DFT results

| Formula | Symmetry | System | Functional | Substitution energy [eV] |
|---|---|---|---|---|
| CrVO4-type InO4P | Cmcm, no. 63 | Si at the In position, site fraction 1/6 | PET-OMat-S+D3(BJ) (machine-learned potential) | -0.23 |